When TiVGe (I4/mmm) is calculated with r2SCAN+D3(BJ), the density of states within about 0.2 eV of the Fermi level is 0.508 states/eV per atom.

We ran DFT (PBEsol) on a (110)-oriented surface of MgRuNiGa (F-43m) (4.2 Å thick film) and found that its density of states within about 0.2 eV of the Fermi level is 1.316 states/eV per atom.